Calculated properties

We ran rVV10 on B$_2$NP (P$\bar{3}$m1) and found that its lattice constant a is 2.637 Å, its lattice constant c is 14.57 Å, its density is 2.520 g/cm³ and its mean distance to the nearest neighbour is 1.665 Å.
We ran DFT-PBE on Ge5SiN8 (F-43m) (+1% biaxial strain in the (111) plane) and found that its lattice constant a is 8.271 Å, its density is 5.908 g/cm³, its mean distance to the nearest neighbour is 1.909 Å, its shortest distance from N to its first shell of neighbours is 1.827 Å, its longest distance from N to its first shell of neighbours is 2.042 Å and its strain normal to the (111) plane is -0.277 %.
We ran DFT-PBE on orthorhombic Pb2Cd2CuAu (F222, orthorhombic) (uniaxial strain ε = -1.5% along [001]) and found that its lattice constant a is 5.396 Å, its lattice constant b is 10.18 Å, its lattice constant c is 10.07 Å, its density is 10.81 g/cm³, its mean distance to the nearest neighbour is 2.907 Å and its shortest distance from Pb to its first shell of neighbours is 3.016 Å.
We ran DFT-PBE on NbVP2 (Imm2) and found that its lattice constant a is 3.246 Å, its lattice constant b is 3.287 Å, its lattice constant c is 11.05 Å, its density is 5.795 g/cm³ and its mean distance to the nearest neighbour is 2.450 Å.
We ran DFT-PBEsol on HfTi4V2N7 (R3m) (-1.5% biaxial strain in the (0001) plane) and found that its lattice constant a is 2.942 Å, its lattice constant c is 51.47 Å, its density is 7.358 g/cm³, its mean distance to the nearest neighbour is 2.083 Å, its shortest distance from Hf to its first shell of neighbours is 2.184 Å and its longest distance from Hf to its first shell of neighbours is 2.185 Å.
We ran DFT-PBEsol on alpha-trisilicon tetranitride and found that its lattice constant a is 7.774 Å, its lattice constant c is 5.635 Å, its density is 3.160 g/cm³, its mean distance to the nearest neighbour is 1.732 Å and its shortest distance from Si to another atom is 1.726 Å. Measurements on it find a = 7.748, c = 5.618 Å (hexagonal, 298 K, hexagonal form with the longer c axis) and a density of 3.17 g/cm³ (trigonal).
We ran PBE+D3(BJ) on InGa$_5$Se$_4$S$_2$ (Cm) ((100)-plane biaxial strain: +1.2%) and found that its lattice constant a is 16.00 Å, its lattice constant b is 3.811 Å, its lattice constant c is 11.96 Å, its density is 4.736 g/cm³, its mean distance to the nearest neighbour is 2.435 Å and its shortest distance from In to its first shell of neighbours is 2.520 Å.
When Pb3Bi2 (P-3m1) is calculated with DFT-PBE, the lattice constant a is 5.361 Å, the lattice constant c is 7.346 Å, the density is 9.442 g/cm³ and the mean distance to the nearest neighbour is 3.301 Å.
When Pb$_2$ZrSnO$_6$ (Amm2) ((100)-plane biaxial strain: -2%) is calculated with DFT (r2SCAN), the lattice constant a is 8.311 Å, the lattice constant b is 5.739 Å, the lattice constant c is 5.820 Å, the density is 8.619 g/cm³, the mean distance to the nearest neighbour is 2.096 Å and the shortest distance from O to its first shell of neighbours is 1.994 Å.
We ran DFT-PBEsol on CrFe4 (C2/m) (+2.4% uniaxial strain along [001]) (remark: doubtful) and found that its lattice constant a is 11.50 Å, its lattice constant b is 3.934 Å, its lattice constant c is 2.477 Å, its density is 8.247 g/cm³, its mean distance to the nearest neighbour is 2.415 Å and its shortest distance from Cr to its first shell of neighbours is 2.417 Å.
When La4Mn3O10 (I4/mmm) is calculated with PBE+U, the lattice constant a is 3.969 Å and the lattice constant c is 28.59 Å.
When AuAg$_2$Bi$_2$ (Cmce) (at p = 1 GPa) is calculated with DFT (r2SCAN), the lattice constant a is 10.74 Å, the lattice constant b is 8.697 Å, the lattice constant c is 4.972 Å, the density is 11.88 g/cm³, the mean distance to the nearest neighbour is 2.911 Å and the shortest distance from Ag to its first shell of neighbours is 2.846 Å.